First-principles data

compound, symmetry, functional, result
Cs3CuMn2Cl9 (cesium copper manganese chloride), "C2/m, No. 12", r2SCAN+U+rVV10, conduction-band effective mass 0.85 m₀
ScAgSb2 (scandium silver antimonide), "P4/nmm, No. 129", DFT-r2SCAN, CIE 1976 lightness 78; a* value 0.00; b* -1; C* 1
V12GaGe3 (vanadium gallium germanide), "Pmmm, No. 47", DFT-r2SCAN, net magnetization 0.19 T; spin polarization at the Fermi level -35 %
Pt2AsTe, "P-6m2, No. 187", DFT-r2SCAN, average Bader charge of Pt -0.35 e; average Bader charge of As 0.26 e; average Bader charge of Te 0.43 e
Bi4Pd6O19 (bismuth palladium oxide), "I23, No. 197", DFT-r2SCAN, ε2 at 0.5 eV excluding the intraband (Drude) term 6.4; ε2 at 0.75 eV excluding the intraband (Drude) term 5.9; ε2 at 1 eV excluding the intraband (Drude) term 5.6; ε2 at 1.25 eV excluding the intraband (Drude) term 2.7; ε2 at 1.5 eV excluding the intraband (Drude) term 1.6; ε2 at 2 eV excluding the intraband (Drude) term 4.8
ZnGaON, Pmc21, DFT-r2SCAN, slope of Eg versus pressure 18.3 meV/GPa; calculated V(dE_g/dV) -2.93 eV; calculated logarithmic volume derivative of the minimum direct bandgap -3.04 eV; bulk modulus B 160 GPa
KTmTe2 (potassium thulium telluride), "R-3m, No. 166", r2SCAN+rVV10, conduction-band effective mass 0.47 m₀
TlGe3TaO9, P-6c2, DFT-r2SCAN, in-plane (ab) hole effective mass 4.5 m₀; mh* along c 5.2 m₀